Simulation summary

| Crystal | System | Method | Remark | Result |
|---|---|---|---|---|
| thermal atomic layer deposition of Ti$_5$Si$_3$ on Si/Ti-terminated Ti$_5$Si$_3$(0001), first dose [Ti(CH$_3$CH(CH$_3$)O)4], second dose SiH$_3$CH$_3$ | doses: 10 Pa for 2 s then 100 Pa for 10 s, with 5 s purges | a mean-field microkinetic model on optB88-vdW//rev-vdW-DF2 (worse than guessing on published processes) | this model missed its lab check; the model has no sink for the precursor's carbon, so any that stays limits growth; saturation is unsure, as dense layers rebuild the surface; no growth of Ti5Si3, with solid SiC favoured; that may be false, as this functional puts deposition too far uphill | net Si growth per cycle (300 °C) 0.00 atoms/nm²; net Ti growth per cycle (300 °C) 0.00 atoms/nm²; net Si growth per cycle (400 °C) 0.00 atoms/nm²; net Ti growth per cycle (400 °C) 0.00 atoms/nm² |
| TiI4/Si2H6 thermal ALD of TiSi2 on Si/Ti-terminated C54-TiSi2(131) (a < b < c axes) | doses: 10 Pa for 2 s then 100 Pa for 10 s, with 5 s purges | a mean-field microkinetic model on rev-vdW-DF2 (worse than guessing on published processes) | this model missed its lab check; some by-products' volatility is assumed; saturation is unsure, as dense layers rebuild the surface; no growth of TiSi2; that may be false, as this functional puts deposition too far uphill | net Si growth per cycle (100 °C) 0.00 atoms/nm²; net Ti growth per cycle (100 °C) 0.00 atoms/nm²; net Si growth per cycle (200 °C) 0.00 atoms/nm²; net Ti growth per cycle (200 °C) 0.00 atoms/nm² |
| thermal ALD of CoSi2 on Si-terminated CoSi2(111) from CoCp(CO)2, then SiH3N(CH3)2 | doses: 10 Pa for 2 s then 100 Pa for 10 s, with 5 s purges | a mean-field microkinetic model on optB88-vdW//rev-vdW-DF2 (worse than guessing on published processes) | this model missed its lab check; growth from the precursor alone may be false; the model has no sink for the precursor's carbon, so any that stays limits growth; no growth of CoSi2, with solid C favoured; that may be false, as this functional puts deposition too far uphill; not yet steady | net Si growth per cycle (200 °C) 0.021 atoms/nm² |
| thermal atomic layer deposition of ZrSi$_2$ on Si-terminated ZrSi$_2$(021) (cell setting c < a < b) using Zr(N(CH$_3$)$_2$)4 followed by SiH$_3$N(CH$_3$)$_2$ | doses: 10 Pa for 2 s then 100 Pa for 10 s, with 5 s purges | a mean-field microkinetic model on r2SCAN+rVV10//rev-vdW-DF2 (worse than guessing on published processes) | this model missed its lab check; growth from the precursor alone may be false; the model has no sink for the precursor's carbon, so any that stays limits growth; unlimited, CVD-like growth from an endless supply of gas, with solid C favoured; not yet steady | net Si growth per cycle (300 °C) 1.6 atoms/nm²; net Zr growth per cycle (300 °C) 0.80 atoms/nm² |